monoclinic HfO₂ [P2₁/c], (Nᵢ–Ta_Hf) defect complex, charge +1, spin 1/2, about C1 symmetry, nucleus: Ta with 7 O at 2.00 to 2.27 Å and 1 N at 2.10 Å, part of the defect, 2.1 Å from the atom with the most spin by DFT-HSE06 (remark: transition-metal guests' couplings missed their lab check; this charge is never the stable one; the PAW potential made test molecules' isotropic parts too large; the isotropic part lacks core polarization; in a test radical the isotropic part was over 25% off the all-electron value) -> A_iso(¹⁸¹Ta) -34.9 MHz
4H-SiC, Taᵢ, 4H polytype, charge +2, spin 1/2, about Cs symmetry, nucleus: Ta with 6 C at 2.03 to 2.50 Å and 5 Si at 2.26 to 2.51 Å, part of the defect and with the most spin by DD-PBE0 on HSE06 geometries (remark: transition-metal guests' couplings missed their lab check; much of the isotropic part may be the PAW potential's error; the PAW potential made test molecules' isotropic parts too large; the orbital term is left out, and may be large; the isotropic part lacks core polarization) -> A_iso(¹⁸¹Ta) -188 MHz